According to TPSS, PdNiSi2 (P21) (-0.75% uniaxial strain along [001]) has a density of electronic states g(E) within roughly 0.2 eV on either side of the Fermi level of 0.304 states/eV per atom.
At the PBEsol level, CaLa2Zr (P-3m1) shows a density of electronic states g(E) within roughly 0.2 eV on either side of the Fermi level of 1.195 states/eV per atom and a Fermi-surface average of vF of 2.648 10⁵ m/s.
At the r2SCAN+D3(BJ) level, trigonal ordered ZrSnS3.5Se0.5 (P3m1) (at 0.5 GPa) shows a relative volume variation of -1.658 %.
At the PBE+D3(BJ) level, monoclinic tantalum tungsten sulfide (Ta2WS6) (Cm) (+2% biaxial strain in the (001) plane, other dimensions held) shows an average nearest-neighbor distance of 2.441 Å, a shortest bond length from S to its first coordination sphere of 2.431 Å and a largest S–ligand distance in the first coordination shell of 2.477 Å.
At the MACE-MPA-0 (machine-learned potential) level, a 2D form of tungsten sulfide (WS2) (-1.5% uniaxial strain in its plane, at right angles to a shortest lattice vector) shows a strain energy of 1.742 meV per atom and a uniaxial membrane stress (negative in compression) of -1.254 N/m.
At the PBE level, cubic barium yttrium niobium oxide (Ba2YNbO6) (Fm-3m) (on the lattice of Ba2ScNbO6) shows a lowest zone-centre optic mode frequency (negative when imaginary) of -105.5 cm^-1, a mean high-frequency relative permittivity of 4.829, a mean long-wavelength refractive index of 2.197 and a birefringence Δn (ne − no) of 0.000.
According to PBE+U, tetragonal Ba3V2O5F2 (I4/mmm) has a cell parameter a of 4.041 Å and a unit-cell parameter c of 22.62 Å.
According to PBE+D3(BJ), rhombohedral ordered GaTe0.25Se0.5S0.25 (R3m) has a formation energy per atom of -0.50 eV per atom.
In the lab, HfN (rock salt, Fm-3m) shows a shear modulus of 174 GPa and a Young's modulus of 498 GPa (orientation average from single-crystal elastic constants). At the PBEsol level, hexagonal hafnium nitride (HfN) (P63/mmc) shows a density of electronic states g(E) within roughly 0.2 eV on either side of the Fermi level of 0.254 states/eV per atom, a polycrystalline shear modulus in the Voigt-Reuss-Hill approximation of 174.9 GPa, a VRH Young's modulus of 436.0 GPa, an elastic modulus C11 of 556.1 GPa, an elastic modulus C12 of 155.9 GPa and an elastic modulus C13 of 142.3 GPa.
According to r2SCAN, tetragonal barium tin titanium oxide (BaSnTi2O6) (P4/mmm) (remark: doubtful) has a me* of 0.66 m_e.
According to PBE, monoclinic hafnium zirconium nitride (HfZr2N3) (P21/m) (+1% uniaxial strain along [100]) has a density of electronic states g(E) within roughly 0.4 eV on either side of the Fermi level of 0.313 states/eV per atom, a strain energy of 1.279 meV per atom and a tension-positive uniaxial stress of 3.486 GPa.
At the LAK level, orthorhombic cobalt platinum fluoride (CoPtF4) (Cmmm) (remark: doubtful: the run may have ended in a false, metastable or unconverged electronic or spin state) shows a magnetic moment per atom of 0.52 μ_B/atom.